When substitutional silicon on the oxygen site in indium gallium zinc oxide (R3m) (ordered cell, (1 Zn, 3 In) environment of the O site, charge +4, Si off-site relaxation like a vacancy–interstitial pair) is calculated with PBEsol (remark: its small supercell probably lowers the symmetry; rough, as an atom is too loosely held to be harmonic), the stretching force constant between Si and O (the nearest O among the neighbors of Si and of its starting site) is 22.7 eV/Å², the stretching force constant between Si and O (the 2nd to 3rd nearest O among the neighbors of Si and of its starting site) is 20.9 eV/Å², the stretching force constant between Si and O (the 4th nearest O among the neighbors of Si and of its starting site) is 15.9 eV/Å², the stretching force constant between Si and In (the nearest In among the neighbors of Si and of its starting site) is 4.1 eV/Å², the stretching force constant between Si and In (the 2nd nearest In among the neighbors of Si and of its starting site) is 2.3 eV/Å² and the stretching force constant between Si and In (the 3rd nearest In among the neighbors of Si and of its starting site) is 2.2 eV/Å².